| Formula | Symmetry | Case | Method | Result |
|---|---|---|---|---|
| In3Hg2 | I4/mmm, tetragonal | - | DFT-r2SCAN | width of the energy window where the principal components of Re ε differ in sign 0.00 eV; chroma C* 1; CIE L* 93; a* 0.00; b* color value (+ yellow, − blue) 0.0; lowest principal plasma energy 8.68 eV |
| trirutile VTa2O6 | - | - | DFT-r2SCAN | modulus of rigidity 95 GPa; E 247 GPa |
| In3Ga2Al5Sb8As2 | P1 | (102) surface | DFT-r2SCAN | E_surf 0.59 J m-2 |
| Pt3MnO6 | Cmmm, orthorhombic | - | r2SCAN+U | formation enthalpy -1.04 eV atom⁻¹ |
| AlGa3P4 | P-43m, cubic | - | DFT-HSE06 | κ_L along the highest-κ_L direction (BTE, HSE06, 300 K) 62.15 W/m·K; Δκ_L/κ_L from natural to isotopically pure composition (HSE06, 300 K) 3.5 % |
| Ta2ZrMg5N8 | P-1, triclinic | - | DFT-r2SCAN | ε_inf 7.75; lowest optical phonon frequency at Γ 93 1/cm; highest zone-centre phonon wavenumber with the longitudinal-optical (LO) correction 784 1/cm |
| Co2Fe2Ta3Sc2Sr2Sb5S2 | I-4m2, tetragonal | - | DFT-r2SCAN | crystal density 7.67 g/cc; cohesive energy 4.96 eV atom⁻¹; density of states at the Fermi energy 0.074 per eV per atom |
| (10-17) Ba2SbI surface | R-3m, rhombohedral | - | r2SCAN+rVV10 | E_surf 0.40 J m-2 |